Computed values

When an N dangling bond (backed by three Ga) near the interface of SiO2 on the polar faces of Al0.25Ga0.75N (1.0 Å into the Al0.25Ga0.75N from interface 2, the N face, (000-1), of Al0.25Ga0.75N against SiO2, total charge 0, reaction: N-H + H′2 → N-H′ + HH′) is calculated with hybrid DFT (HSE06) (remark: one path at one site in one model; not checked against measurements), the relative energy of the initial configuration (zero: neutral passivated defect alone + gaseous H2) is 0.01 eV, the energy of the activated complex (ref. charge-neutral passivated site alone and free H2) is 3.47 eV and the final-state energy relative to the isolated neutral passivated site and gas-phase H2 is 0.01 eV.